With r²SCAN, we obtain for the copper zinc silicide Cu3ZnSi [R-3m] a quadrupole coupling size (Zn) of 18.0 MHz, a highest NQR line (Zn) of 5.41 MHz, a field gradient Vzz (Si) of -5.57 ×10²¹ V/m² and a field gradient's asymmetry (Si) of 0.00.

With r²SCAN+rVV10, we obtain for the cesium lithium thallium selenide CsLiTl2Se2 [Pmc21] a quadrupole coupling size (Li) of 0.255 MHz and a highest NQR line (Li) of 0.127 MHz.

Calculations on the barium zinc iron fluoride BaZnFeF7 [P21/c] with r²SCAN+U yield a quadrupole coupling size (Zn) of 12.7 MHz, a highest NQR line (Zn) of 3.81 MHz, a field gradient Vzz (Fe) of -1.94 ×10²¹ V/m² and a field gradient's asymmetry (Fe) of 0.19.

With r²SCAN, we obtain for Hf2TaCo intermetallic [P4/mmm] a quadrupole coupling size (Ta) of 249 MHz, a highest NQR line (Ta) of 53.5 MHz, a field gradient Vzz (Co) of -0.62 ×10²¹ V/m², a field gradient's asymmetry (Co) of 0.00, a quadrupole coupling size (Co) of 6.28 MHz and a highest NQR line (Co) of 1.35 MHz.

Calculations on the hafnium ruthenium gallium boride Hf2Ru5GaB2 [P4/mbm] with r²SCAN yield a quadrupole coupling size (Ga) of 13.5 MHz, a highest NQR line (Ga) of 6.74 MHz, a field gradient Vzz (B) of 0.16 ×10²¹ V/m², a field gradient's asymmetry (B) of 0.15, a quadrupole coupling size (B) of 0.153 MHz and a highest NQR line (B) of 0.077 MHz.

With r²SCAN, we obtain for SrCu2GaAl2 [Cmcm] a quadrupole coupling size (Cu) of 9.74 MHz, a highest NQR line (Cu) of 5.10 MHz, a field gradient Vzz (Ga) of -4.20 ×10²¹ V/m², a field gradient's asymmetry (Ga) of 0.26, a quadrupole coupling size (Ga) of 17.4 MHz and a highest NQR line (Ga) of 8.78 MHz.

Calculations on MnZn2 [I4/mmm] with r²SCAN yield a quadrupole coupling size (Zn) of 3.41 MHz and a highest NQR line (Zn) of 1.02 MHz.

With r²SCAN, we obtain for SrCu2GeSe4 [I222] a quadrupole coupling size (Cu) of 40.6 MHz, a highest NQR line (Cu) of 20.4 MHz, a field gradient Vzz (Ge) of 0.45 ×10²¹ V/m², a field gradient's asymmetry (Ge) of 0.31, a quadrupole coupling size (Ge) of 2.12 MHz and a highest NQR line (Ge) of 0.350 MHz.

Calculations on K2Cu(SeO3)2 [C2/m] with r²SCAN+U yield a quadrupole coupling size (Cu) of 80.3 MHz, a highest NQR line (Cu) of 40.1 MHz, a field gradient Vzz (Se) of -34.5 ×10²¹ V/m² and a field gradient's asymmetry (Se) of 0.12.

With r²SCAN, we obtain for NiPt2Cu [R-3m] a quadrupole coupling size (Cu) of 10.8 MHz and a highest NQR line (Cu) of 5.38 MHz.

Calculations on SrMg3Al intermetallic [P21/m] with r²SCAN yield a quadrupole coupling size (Al) of 3.01 MHz and a highest NQR line (Al) of 0.812 MHz.

Calculations on the lithium lead bismuth telluride LiPb2BiTe4 [P2/m] with r²SCAN+rVV10 yield a quadrupole coupling size (Bi) of 127 MHz and a highest NQR line (Bi) of 21.1 MHz.